Computed values

Q: What does r2SCAN+rVV10 give for monoclinic BiZn2O6H3 [P2_1/m]?
A: The net magnetic moment is 0.0 μB/atom.

Task: estimate the r2SCAN result for tetragonal VZrSi [I4/mmm].
Answer: net magnetic moment 0.0 μB/atom

Q: What does HSE06+D3 give for orthorhombic GeS?
A: The net magnetic moment is 0.0 μB/atom.

Q: What does r2SCAN+rVV10 give for trigonal Hf12CsSb6P6Te3 [P31m]?
A: The net magnetic moment is 0.0 μB/atom.

Task: estimate the HSEsol result for orthorhombic TcTi11Pb12O35F [Fmm2] (remark: the magnetic order is undecided).
Answer: net magnetic moment 0.1 μB/atom

Q: What does r2SCAN give for BaCa7Nb8F48 [P1] (remark: the magnetic order is undecided)?
A: The net magnetic moment is 0.1 μB/atom.

Task: estimate the r2SCAN result for La6Cu5Sb8 [P2221].
Answer: net magnetic moment 0.0 μB/atom

Q: What does r2SCAN give for rhombohedral V7Sc3C8 [R-3m]?
A: The net magnetic moment is 0.0 μB/atom.

Task: estimate the r2SCAN+rVV10 result for Rb2ScHfO3N [Pmm2].
Answer: net magnetic moment 0.0 μB/atom

Q: What does r2SCAN give for monoclinic ordered In0.5Al0.5Se0.5S0.5 [C2/c]?
A: The net magnetic moment is 0.0 μB/atom.

Q: What does HSE06 give for triclinic Pb2Ca11Ge17O48 [P1]?
A: The net magnetic moment is 0.0 μB/atom.

Task: estimate the r2SCAN result for orthorhombic Hf2Sc20Ba4Cs2Ge6N17 [Immm] (remark: the magnetic order is undecided).
Answer: net magnetic moment 0.0 μB/atom

Task: estimate the r2SCAN+rVV10 result for rock-salt YN [Fm-3m].
Answer: net magnetic moment 0.0 μB/atom

Task: estimate the r2SCAN result for rhombohedral In3ZnPd3Rh [R-3m].
Answer: net magnetic moment 0.0 μB/atom

Task: estimate the r2SCAN result for orthorhombic TiZrHfSi4SbSe [Amm2].
Answer: net magnetic moment 0.0 μB/atom

Q: What does r2SCAN+U give for trigonal Cr5Mn2SbO12 [P-3m1]?
A: The net magnetic moment is 0.2 μB/atom.

Task: estimate the r2SCAN+rVV10 result for trigonal In5Pr12As9 [P31m] (remark: 4f moments left out).
Answer: net magnetic moment 0.0 μB/atom

Q: What does r2SCAN give for tetragonal Au2RuTi2 [I4/mmm] (remark: the magnetic order is undecided)?
A: The net magnetic moment is 0.0 μB/atom.

Q: What does PBEsol give for rhombohedral ZrSmN2 [R-3m] (remark: 4f moments left out)?
A: The net magnetic moment is 0.0 μB/atom.

Q: What does r2SCANh give for triclinic MgAgGe22O46 [P-1] (remark: the magnetic order is undecided)?
A: The net magnetic moment is 0.0 μB/atom.

Q: What does r2SCAN give for tetragonal Hg2Pt3Se [I4/mmm]?
A: The net magnetic moment is 0.0 μB/atom.

Q: What does r2SCAN+U give for tetragonal Hg2BaF6 [I4/mmm]?
A: The net magnetic moment is 0.0 μB/atom.

Q: What does r2SCANh give for Ag15MgSiP15N32 [P1]?
A: The net magnetic moment is 0.0 μB/atom.

Q: What does r2SCAN give for orthorhombic Nb3LaO9 [Pna2_1]?
A: The net magnetic moment is 0.0 μB/atom.

Q: What does r2SCAN give for monoclinic Nb4Ti2CaN10 [Cm]?
A: The net magnetic moment is 0.0 μB/atom.

Q: What does r2SCAN give for GeSi2O6 [C2]?
A: The net magnetic moment is 0.0 μB/atom.

Task: estimate the r2SCAN result for orthorhombic CuBaLiTe2 [Fddd].
Answer: net magnetic moment 0.0 μB/atom

Task: estimate the r2SCAN result for L12-ordered CuPt3.
Answer: net magnetic moment 0.0 μB/atom

Q: What does vdW-DF-cx give for monoclinic TiAsTe4 [Cm]?
A: The net magnetic moment is 0.0 μB/atom.

Q: What does r2SCAN give for Cs2Zr3Nb6Sn4C6 [R-3]?
A: The net magnetic moment is 0.0 μB/atom.

Task: estimate the r2SCAN result for Zr3GeO7 [C2/c].
Answer: net magnetic moment 0.0 μB/atom

Task: estimate the HSE06+D3 result for Ca2Hg5Cd5O10(OH)2Cl2 [P21/m].
Answer: net magnetic moment 0.0 μB/atom